At the r²SCAN+rVV10 level, BeZnAsI (Pna2_1) shows a computed band gap of 2.56 eV.

According to r²SCAN+rVV10, SrLaMgFeO6 (R3) has a computed band gap of 1.20 eV.

According to HSE06, Ca4TiGe3O12 (R-3) has a computed band gap of 5.32 eV.

According to HSE06, Ca9As2Se6 (P-31m) has a computed band gap of 1.31 eV.